First-principles data

Formula & Symmetry & Case & Theory & Vacuum work function [eV] \\
\hline
Ta2WMo6 & - & thin (100)-oriented layer, about 12 Å thick (on the ordered crystal's own axes), with Nb for the outermost Mo & r²SCAN & 3.5 \\
Sc2Cu2In & P4/mbm & (100) surface, 3.6 Å film & GGA-PBEsol & 3.5 \\
tetragonal Rh3Cu & I4/mmm & (100)-oriented surface, 3.7 Å film & HSE & 5.0 \\
Ti3Ge & Cmcm & (100) surface, 9.0 Å film & r²SCAN & 3.2 \\
tetragonal Co3PdNi2 & P4/mmm & (101)-oriented surface, 7.3 Å film & vdW-DF2 & 4.6 \\
orthorhombic RuB2 & - & (110)-oriented surface, 9.7 Å film & BLYP & 4.8 \\
tetragonal Sr2Pd & I4/mcm & (100)-oriented surface, 14.9 Å film & SCAN+rVV10 & 2.5 \\
Ni2AuSn4 & R-3m & (11-20) surface, 4.2 Å film & GGA-PBEsol & 4.5 \\